First-principles data

Formula; Space group; System; Functional; Near-Fermi-level density of states (DOS, window half-width ≈ 0.2 eV) [states/eV per atom]; Strain energy Es [meV atom⁻¹]; Mean in-plane normal stress in the tension-positive convention [GPa]
Mg3Lu4Al; P4/mmm; -1.2% biaxial strain in the (001) plane; PBEsol; 0.832; 0.956; -0.454